{"formula": "Ti2AlSi", "sg": "P4/mmm, No. 123", "xc": "HSE", "lowest q = 0 optical phonon frequency ν_opt (minus sign if imaginary) [cm-1]": 261.8}
{"formula": "BiSb3Se4Te2", "sg": "Pm, No. 6", "xc": "rVV10", "lowest q = 0 optical phonon frequency ν_opt (minus sign if imaginary) [cm-1]": 35.54}